Formula  Symmetry  Case  Theory  Atomic volume [Å^3/atom]
KMg₂Cd₂P₃ (potassium magnesium cadmium phosphide)  R3̄m, no. 166  -  r2SCAN+rVV10  24
UHfTa2C4  R-3m  no spin  DFT-r2SCAN  12
CsSr2ReO6  P4/n  -  DFT-r2SCAN  16
ThIrAl  Pnma  -  DFT-r2SCAN  21
ordered Rb₁.₅Li₁.₅Sb  R3̄m, no. 166  -  r2SCAN+rVV10  36
CsMnIO₆  P312, no. 149  -  r2SCAN+rVV10  16
La₂CrO₂Br₄  P1̄, no. 2  -  r2SCAN+U  27
Li2SiS3  Cc  -  r2SCAN+rVV10  19